Computed values

HSE06 run on H interstitial near the amorphous Al2O3/amorphous SiO2 interface, amorphous SiO2 layer, 3.6 Å away from interface 2, bonded to 1 oxygen when the charge is +1 and to 1 silicon when it is -1 (remark: one site in one model; shallow levels aren't counted) finished: stable charge with the Fermi level at the VBM of amorphous Al2O3 = 1 e, stable charge with the Fermi level at the CBM of amorphous Al2O3 = -1 e